HSE predicts that Sn on Si's site next to Sn on Si's site in α-quartz SiO2 [P3221] (charge -1, spin 1/2, about C1 symmetry, nucleus: Sn with 4 O at 1.94 to 2.03 Å, part of the defect, 2.03 Å from the atom with the most spin) (remark: a lower, rearranged state exists; the isotropic part lacks core polarization) has a Fermi contact term of the ¹¹⁹Sn hyperfine interaction of -4786 MHz and an A_dip(¹¹⁹Sn) (A∥ = A_iso + 2A_dip) of -113 MHz.
HSE gives an arsenic vacancy adjacent to a tin-for-gallium substitution in zincblende GaAs (charge +1, spin 1/2, about Cs symmetry, nucleus: Sn with 3 As at 2.71 to 2.73 Å, part of the defect, 3.32 Å from the atom with the most spin) (remark: this charge is never the stable one; the isotropic part lacks core polarization) a Fermi contact term of the ¹¹⁹Sn hyperfine interaction of -2593 MHz and an A_dip(¹¹⁹Sn) (A∥ = A_iso + 2A_dip) of -48.5 MHz.
r²SCAN on HSE06 geometries gives Mn on Sn's site in rutile SnO2 [P42/mnm] (charge 0, spin 3/2, about D2h symmetry, nucleus: Sn with 6 O at 2.05 to 2.08 Å, 3.15 Å from the atom with the most spin, mean of 2 alike) (remark: the isotropic part lacks core polarization) a Fermi contact term of the ¹¹⁹Sn hyperfine interaction of -114 MHz and an A_dip(¹¹⁹Sn) (A∥ = A_iso + 2A_dip) of -3.19 MHz.
PBEsol on HSE06 geometries predicts that a tin-for-gallium substitution adjacent to a lithium-for-gallium substitution in wurtzite GaN [P63mc, No. 186] (charge 0, spin 1/2, about C1 symmetry, nucleus: Sn with 4 N at 2.00 to 2.08 Å, part of the defect, 4.67 Å from the atom with the most spin) (remark: the isotropic part lacks core polarization) has a Fermi contact term of the ¹¹⁹Sn hyperfine interaction of 14.5 MHz and an A_dip(¹¹⁹Sn) (A∥ = A_iso + 2A_dip) of -0.90 MHz.